Simulation summary

With r2SCAN ΔSCF on r2SCAN+rVV10 geometries, we obtain for a surface Hf atom (bonded to 6 O, and to Cl of the adsorbate; 1.5 Å below the adsorbate-free surface's top heavy atom) beside intact adsorbed SiCl2 on surface-hydroxylated m-HfO2(-111) (2.3 OH_t and 2.3 OH_br per nm²) (surface coverage 0.76 nm⁻²) (remark: its lab check passed, but had no case like this; its calibration, in a metal, may not carry over; at best metastable, as a reacted form is lower; less sure, as electrons probably drifted into a level that the hole pulls down; less sure for a transition metal in a compound) a binding energy E_b of the hafnium 4f7/2 level with respect to the vacuum level of the surface without adsorbates (calibrated to one measured line) of 21.56 eV.